Computed values

HSE06+D3(BJ) gives a sheet of Ni2SeS3 in P-3m1 (1 layer) (remark: doubtful: it includes the strain energy of another functional's geometry) a formation energy per atom of -0.23 eV atom⁻¹.
mBEEF predicts that Ag3Br2Cl2 in P-1 (remark: doubtful: it includes the strain energy of another functional's geometry) has a formation energy per atom of -0.51 eV atom⁻¹.
LDA gives GeMoZr in Pnma, orthorhombic (remark: doubtful: it includes the strain energy of another functional's geometry) a formation energy per atom of -0.63 eV atom⁻¹.
LDA gives F₆PdTl₂ in P-3m1, trigonal a formation energy per atom of -1.82 eV atom⁻¹.
AM05 gives AgBaF₅ in P-1, triclinic (remark: doubtful: it includes the strain energy of another functional's geometry) a formation energy per atom of -2.30 eV atom⁻¹.
r2SCAN gives AsSb₂Se₂ in C2/m, monoclinic (remark: doubtful: it includes the strain energy of another functional's geometry) a formation energy per atom of -0.19 eV atom⁻¹.
r2SCAN+D3(BJ)-ATM predicts that Pt₃Se₄Te₂ in Cm, monoclinic has a formation energy per atom of -0.43 eV atom⁻¹.
PBEsol predicts that CuSiP2 in I-42d has a formation energy per atom of -0.14 eV atom⁻¹.
LDA predicts that TaCoCuAl in P4mm (remark: doubtful: it includes the strain energy of another functional's geometry) has a formation energy per atom of -0.29 eV atom⁻¹.
HSE06 gives CrCuF₄Mn₂O₄ in Immm, orthorhombic (remark: doubtful: it includes the strain energy of another functional's geometry) a formation energy per atom of -1.95 eV atom⁻¹.
HSE06 gives CdLiRbS₂ in C2/m, monoclinic a formation energy per atom of -1.16 eV atom⁻¹.
rev-vdW-DF2 predicts that Mn4BrClI10 in Imm2 has a formation energy per atom of -0.67 eV atom⁻¹.
LDA predicts that MnPd₃PtZn₃ in Pmmm, orthorhombic (remark: doubtful: it includes the strain energy of another functional's geometry) has a formation energy per atom of -0.45 eV atom⁻¹.
HSE06 gives MoTi₂ in I4/mmm, tetragonal (remark: doubtful: it includes the strain energy of another functional's geometry) a formation energy per atom of -0.01 eV atom⁻¹.
HSE06 gives Ge₃NiPt₂Zr₃ in Imm2, orthorhombic a formation energy per atom of -1.09 eV atom⁻¹.
LDA gives AuIn₂ in Fm-3m, cubic (remark: doubtful: it includes the strain energy of another functional's geometry) a formation energy per atom of -0.26 eV atom⁻¹. Experimentally, it has a formation enthalpy of -18 kcal/mol (298.15 K).
BEEF-vdW gives Ag₂Cl₆Rh in R-3, rhombohedral (remark: doubtful: it includes the strain energy of another functional's geometry) a formation energy per atom of -0.59 eV atom⁻¹.
r2SCAN+rVV10 gives La6GeTe5 in C2/m (remark: doubtful: it includes the strain energy of another functional's geometry) a formation energy per atom of -1.76 eV atom⁻¹.
PET-MAD-S 1.6 (machine-learned potential) gives As₄In₅P in I4/mmm, tetragonal a formation energy per atom of -0.13 eV atom⁻¹.
PET-OMat-S (machine-learned potential) gives BaMg₅Pt₂ in Immm, orthorhombic a formation energy per atom of -0.58 eV atom⁻¹.
LDA gives PtNi2 in Cmcm (remark: doubtful: it includes the strain energy of another functional's geometry) a formation energy per atom of -0.04 eV atom⁻¹.
AM05 predicts that MgO₄SiZn in Imma, orthorhombic (remark: doubtful: it includes the strain energy of another functional's geometry) has a formation energy per atom of -2.32 eV atom⁻¹.
HSE06 gives Ta4NbC5 in I4/m (remark: doubtful: it includes the strain energy of another functional's geometry) a formation energy per atom of -0.74 eV atom⁻¹.
r2SCAN gives Cd₂Se₃TeZn₂ in Pm, monoclinic a formation energy per atom of -0.72 eV atom⁻¹.
MACE-MPA-0 (machine-learned potential) predicts that AlCaMg in P-62m, hexagonal (remark: doubtful: it relaxed to a cell whose proportions differ from the given one's by over 8%) has a formation energy per atom of -0.17 eV atom⁻¹.
rev-vdW-DF2 predicts that NbPtSe₄Sn₂Te₄ in P2/m, monoclinic has a formation energy per atom of -0.30 eV atom⁻¹.
r2SCAN predicts that Au7Ag2In2 in C2/m has a formation energy per atom of -0.10 eV atom⁻¹.
optB86b-vdW predicts that Sc2Te3 in R-3 (remark: doubtful: it includes the strain energy of another functional's geometry) has a formation energy per atom of -1.25 eV atom⁻¹.
HSE06 predicts that CsTiSeS2 in P-1 has a formation energy per atom of -1.38 eV atom⁻¹.
mBEEF predicts that Co₃CuNi₃ in P6₃/m, hexagonal (remark: doubtful: it includes the strain energy of another functional's geometry) has a formation energy per atom of 0.03 eV atom⁻¹.
RPA@r2SCAN predicts that MgAl2HfO6 in R3 has a formation energy per atom of -3.38 eV atom⁻¹.
r2SCAN+D3(BJ)+SOC predicts that Y5RhAu4 in P4/mmm (remark: doubtful: it includes the strain energy of another functional's geometry) has a formation energy per atom of -0.94 eV atom⁻¹.